DFT results

Compound & Space group & System & lab value & Theory & Result \\
\hline
HfGeZr$_{2}$S$_{8}$ & No. 111 & - & - & PBE0@PBE & theoretical minimum direct band gap 2.642 eV \\
Ta$_{2}$O$_{5}$ & No. 65 & +2% biaxial strain in the (100) plane, other dimensions held & unstrained Ta2O5 (phase not stated): band gap = 3.85 eV (crystalline) & HSE06@PBE & theoretical bandgap 3.90 eV \\
MoW$_{2}$O$_{9}$ & No. 123 & - & - & PBE & E$_{f}$ -2.05 eV per atom \\
ZnSn$_{2}$MgO$_{4}$ & No. 156 & - & - & SevenNet-l3i5 (machine-learned potential) & mean atomic volume 15.8 Å³/atom \\